With SG4, we obtain for AlInZr₂ in Pmmm a vt (polycrystal) of 2.828 km/s and a Debye temperature from elastic wave velocities of 345.2 K. With CHGNet 0.3.0 (machine-learned potential), we obtain for WLa₂O₆ in P2₁/c a GH of 25.35 GPa, a modulus of elasticity (Hill average) of 65.38 GPa and a ν_VRH of 0.290. Calculations on neutral Va_Ta in TaVO₄ in I-4m2 (relative to the pure elements, supercell of 30 atoms) with WC (remark: doubtful: it includes the strain energy of another functional's geometry) yield a formation energy E_f of 4.20 eV. Calculations on TiNb3MoNi in I4/mmm with DFT (PBEsol) (remark: doubtful: the cell and its end members may not have kept one structure) yield an energy relative to the composition-weighted average of Ti₄MoNi and Nb₄MoNi in their P4/mmm forms of -45.09 meV atom⁻¹. Calculations on a neutral B interstitial in UBC in Cmcm (24-atom cell) with r2SCAN meta-GGA yield a DOS near EF (about ±0.4 eV) of 1.087 states/eV per atom. With r2SCAN meta-GGA, we obtain for N_C (site 4 of 4) in Ta₂Hf₅C₇ in C2/m (site fraction 1/21) a DOS near EF (about ±0.4 eV) of 0.212 states/eV per atom. With r2SCAN+rVV10, we obtain for the (0001) facet of AuCo₂Sc₄ in R-3m (21.3 Å thick film) a vacuum work function of 2.81 eV. With GAM, we obtain for neutral Vac_Mn in RuMnYC₂ in I-4m2 (25-atom supercell) a DOS near EF (about ±0.4 eV) of 0.502 states/eV per atom, a net spin magnetisation per cell of 0.001 μ_B and a highest spin magnetic moment among all atomic sites of 0.000 μ_B. Calculations on the (11-20) facet of AlGa₃P₃Sb in R3m (7.9 Å thick film) with r2SCAN meta-GGA yield an E_vac − E_VBM of 5.29 eV. Calculations on As_Cu in Cu₂La₂O₅ in Pbam (site fraction 1/8) with r2SCAN+SOC yield a DOS near EF (about ±0.4 eV) of 0.198 states/eV per atom. Calculations on Zn₂Mg₆SeS₅Te₂ in Fmm2 with r2SCAN meta-GGA yield a formation energy from the elements of -1.30 eV/atom. With PBE0, we obtain for a neutral Se vacancy (site 4 of 6) in WMo3Se6Te2 in Pm (24-atom cell) a calculated widest gap in the density of states around EF of 1.084 eV and a calculated E_gap (HOMO-LUMO) of 1.084 eV. With DFT (PBEsol), we obtain for the (11-20) facet of AlGa₄P₃As₂ in R3m (7.8 Å thick film) an E_vac − E_VBM of 5.28 eV. With HSE12s, we obtain for a neutral Cu vacancy (site 9 of 10) in AgCu19 in P-1 (40-atom cell) a DOS near EF (about ±0.4 eV) of 0.220 states/eV per atom. With rev-vdW-DF2, we obtain for a sheet of PbSnTe2 in Amm2 (3 layers) a conduction-band effective mass of 0.10 m0. With HSE06 hybrid DFT, we obtain for the (1 0 0) facet of sodium tetrathiotantalate in I-42m (9.2 Å thick film) an E_vac − E_VBM of 6.19 eV. Calculations on Cu₃Ti in Pm-3m with HSE06 hybrid DFT (remark: doubtful) yield an atomic volume of 13.6 Å3/atom. With HSE06 hybrid DFT, we obtain for the (100) surface of Cd5Se4Te in I-4 (4.9 Å film) a nearest-neighbor distance averaged over all atoms of 2.544 Å, a slab thickness between the outermost nuclei of 4.101 Å and a minimum distance between any two atoms of 2.478 Å. With HSE06 hybrid DFT, we obtain for Pt₃Zn₅V in Imm2 a net magnetization of 0.28 μ_B/atom. Calculations on Ga_Al (site 2 of 3) in Al₃InP₃As in P1 (site fraction 1/12) with r2SCAN meta-GGA yield a unit cell dimension a of 3.978 Å, a lattice parameter b of 6.893 Å, a unit-cell edge length c of 6.899 Å, an average distance from the impurity site to the 4 nearest atoms of 2.417 Å and a per-atom volume change ΔV/V0 of -0.039 %. Calculations on the (1 1 0) facet of SnPd₅ in Cmme (9.1 Å thick film) with r2SCAN meta-GGA yield a calculated band gap of 0.00 eV. With vdW-DF2, we obtain for the (010) surface of CsTlCu2Cl4 in I222 (7.9 Å film) an electron affinity of 3.15 eV. With DFT (PBEsol), we obtain for Al_Cd in Zn₂Hg₂CdS₅ in R3m (site fraction 1/4) an energy of substitution of -0.54 eV. With HSE06+D3(BJ), we obtain for Ti_Bi (site 2 of 3) in InBi₃Se₆ in Cm (site fraction 1/9) (remark: doubtful: it includes the strain energy of another functional's geometry) an energy of substitution of -2.05 eV.